First-principles data

With GGA-PBEsol, we obtain for the (10-10) facet of Mg2BaLi2Si2 in No. 166 (5.2 Å thick film) a mean distance to the nearest neighbour of 2.709 Å, a distance between the film's outermost nuclei of 5.565 Å and a shortest distance between two atoms of 2.547 Å.
With GGA-PBEsol, we obtain for a (110)-oriented slab of Cr3V5 (thickness ~8 Å, Mo replacing the outermost Cr atoms) a mean distance to the nearest neighbour of 2.474 Å, a height between the outermost atoms of 6.368 Å and a distance from a replaced site to the nearest atom of the rest of the film of 2.478 Å.
With r2SCAN meta-GGA, we obtain for the (100) facet of InPt2La2 in No. 127 (11.8 Å thick film) a mean distance to the nearest neighbour of 2.951 Å, a distance between the film's outermost nuclei of 10.56 Å and a shortest distance between two atoms of 2.915 Å.
Calculations on the (101) facet of Al8Si in No. 139 (3.6 Å thick film) with r2SCAN meta-GGA yield a mean distance to the nearest neighbour of 2.755 Å, a distance between the film's outermost nuclei of 2.546 Å and a shortest distance between two atoms of 2.726 Å.
With r2SCAN meta-GGA, we obtain for the (100) facet of Ag2CaGe2 in No. 139 (8.6 Å thick film) a mean distance to the nearest neighbour of 2.625 Å, a distance between the film's outermost nuclei of 6.776 Å and a shortest distance between two atoms of 2.367 Å.
With r2SCAN meta-GGA, we obtain for the (110) facet of PtTa5 in No. 12 (9.5 Å thick film) a mean distance to the nearest neighbour of 2.683 Å, a distance between the film's outermost nuclei of 8.058 Å and a shortest distance between two atoms of 2.600 Å.
With r2SCAN meta-GGA, we obtain for the (010) facet of vanadium(II) sulfide in No. 62 (6.3 Å thick film) a mean distance to the nearest neighbour of 2.265 Å, a distance between the film's outermost nuclei of 5.269 Å and a shortest distance between two atoms of 2.186 Å.
With GGA-PBEsol, we obtain for a (110)-oriented slab of Cd2Sr (thickness ~11 Å, Zn replacing the outermost Cd atoms) a mean distance to the nearest neighbour of 2.941 Å, a height between the outermost atoms of 9.116 Å and a distance from a replaced site to the nearest atom of the rest of the film of 2.670 Å.
Calculations on the (311) facet of fluorite-type platinum dialuminide in No. 225 (10.7 Å thick film) with r2SCAN meta-GGA yield a mean distance to the nearest neighbour of 2.490 Å, a distance between the film's outermost nuclei of 9.508 Å and a shortest distance between two atoms of 2.437 Å.
With r2SCAN+D3(BJ), we obtain for a two-dimensional structure of HfSeTe in No. 12 (3 layers thick) a mean distance to the nearest neighbour of 2.736 Å, a height between the outermost atoms of 16.72 Å and a mean spacing of the layers of 6.568 Å.
Calculations on the (11-20) surface of Au2SnBi in P-6m2 (6.7 Å film) with r2SCAN meta-GGA yield a mean distance to the nearest neighbour of 2.819 Å, a distance between the film's outermost nuclei of 4.745 Å and a shortest distance between two atoms of 2.764 Å.
With HSE06 hybrid DFT, we obtain for the (010) surface of BeZn2S3 in Imm2 (16.5 Å film) a mean distance to the nearest neighbour of 2.180 Å, a distance between the film's outermost nuclei of 14.78 Å and a shortest distance between two atoms of 2.079 Å.
Calculations on the (010) facet of CoTiP in No. 62 (5.3 Å thick film) with r2SCAN meta-GGA yield a mean distance to the nearest neighbour of 2.280 Å, a distance between the film's outermost nuclei of 3.707 Å and a shortest distance between two atoms of 2.105 Å.
Calculations on the (001) facet of NiPt5Fe6 in No. 71 (11.2 Å thick film) with r2SCAN meta-GGA yield a mean distance to the nearest neighbour of 2.596 Å, a distance between the film's outermost nuclei of 9.550 Å and a shortest distance between two atoms of 2.553 Å.
Calculations on the (010) facet of Al2Ga2InP5 in No. 8 (7.8 Å thick film) with HSE06 hybrid DFT yield a mean distance to the nearest neighbour of 2.354 Å, a distance between the film's outermost nuclei of 6.530 Å and a shortest distance between two atoms of 2.318 Å.
With HSE06 hybrid DFT, we obtain for the (100) facet of Ag2BaSiSe2Te2 in No. 5 (3.7 Å thick film) a mean distance to the nearest neighbour of 2.563 Å, a distance between the film's outermost nuclei of 2.932 Å and a shortest distance between two atoms of 2.307 Å.
With GGA-PBEsol, we obtain for the (100) facet of Co2ZrAs2 in No. 129 (7.9 Å thick film) a mean distance to the nearest neighbour of 2.353 Å, a distance between the film's outermost nuclei of 6.851 Å and a shortest distance between two atoms of 2.197 Å.
Calculations on the (100) facet of Zn4Th in No. 139 (8.4 Å thick film) with r2SCAN meta-GGA yield a mean distance to the nearest neighbour of 2.624 Å, a distance between the film's outermost nuclei of 6.463 Å and a shortest distance between two atoms of 2.382 Å.
With r2SCAN meta-GGA, we obtain for the (0001) facet of alpha-hafnium metal (10.0 Å thick film) a mean distance to the nearest neighbour of 2.983 Å, a distance between the film's outermost nuclei of 7.355 Å and a shortest distance between two atoms of 2.983 Å.
Calculations on the (001) facet of In6Ir4Ba in No. 121 (9.9 Å thick film) with r2SCAN meta-GGA yield a mean distance to the nearest neighbour of 2.685 Å, a distance between the film's outermost nuclei of 8.864 Å and a shortest distance between two atoms of 2.575 Å.
Calculations on the (010) facet of Hg3STe2 in No. 36 (3.8 Å thick film) with r2SCAN meta-GGA yield a mean distance to the nearest neighbour of 2.590 Å, a distance between the film's outermost nuclei of 2.230 Å and a shortest distance between two atoms of 2.487 Å.
Calculations on a (010)-oriented slab of Ni3Pt3Co (thickness ≈ 7 Å, indices referred to the ordered cell, Au substituted for the outermost Pt) with GGA-PBEsol yield a mean distance to the nearest neighbour of 2.480 Å, a height between the outermost atoms of 6.155 Å and a distance from a replaced site to the nearest atom of the rest of the film of 2.579 Å.
Calculations on the (001) facet of HfEuS3 in No. 62 (12.9 Å thick film) with GGA-PBEsol yield a mean distance to the nearest neighbour of 2.513 Å, a distance between the film's outermost nuclei of 12.01 Å and a shortest distance between two atoms of 2.358 Å.
With GGA-PBEsol, we obtain for a (100)-oriented slab of Ni2MgSi2 (thickness ≈ 11 Å, indices referred to the ordered cell, Cd substituted for the outermost Mg) a mean distance to the nearest neighbour of 2.369 Å, a height between the outermost atoms of 9.918 Å and a distance from a replaced site to the nearest atom of the rest of the film of 2.953 Å.
With r2SCAN meta-GGA, we obtain for the (100) facet of Rb3O4F in No. 139 (6.1 Å thick film) a mean distance to the nearest neighbour of 2.028 Å, a distance between the film's outermost nuclei of 4.048 Å and a shortest distance between two atoms of 1.312 Å.
Calculations on the (100) facet of Cu3Pt4W in No. 139 (3.9 Å thick film) with r2SCAN meta-GGA yield a mean distance to the nearest neighbour of 2.507 Å, a distance between the film's outermost nuclei of 2.764 Å and a shortest distance between two atoms of 2.438 Å.
With r2SCAN meta-GGA, we obtain for the (100) surface of La7Bi3N2 in Cmmm (7.7 Å film) a mean distance to the nearest neighbour of 2.725 Å, a distance between the film's outermost nuclei of 5.607 Å and a shortest distance between two atoms of 2.283 Å.
With r2SCAN+D3(BJ), we obtain for a two-dimensional structure of MoWTe4 in No. 31 (1-layer slab) a mean distance to the nearest neighbour of 2.738 Å, a height between the outermost atoms of 4.130 Å, a lattice constant a of 3.478 Å and a lattice constant b of 6.296 Å.
Calculations on the (100) facet of zinc tantalate in No. 44 (5.6 Å thick film) with HSE06 hybrid DFT yield a mean distance to the nearest neighbour of 1.844 Å, a distance between the film's outermost nuclei of 4.824 Å and a shortest distance between two atoms of 1.807 Å.
With GGA-PBEsol, we obtain for the (001) facet of SnNaF2Br in No. 11 (7.7 Å thick film) a mean distance to the nearest neighbour of 2.312 Å, a distance between the film's outermost nuclei of 5.573 Å and a shortest distance between two atoms of 2.098 Å.
Calculations on the (110) facet of RhAsP in No. 14 (8.0 Å thick film) with r2SCAN meta-GGA yield a mean distance to the nearest neighbour of 2.293 Å, a distance between the film's outermost nuclei of 7.822 Å and a shortest distance between two atoms of 2.198 Å.
With r2SCAN meta-GGA, we obtain for the (100) facet of NiLaSiN in No. 129 (3.8 Å thick film) a mean distance to the nearest neighbour of 2.039 Å, a distance between the film's outermost nuclei of 2.111 Å and a shortest distance between two atoms of 1.801 Å.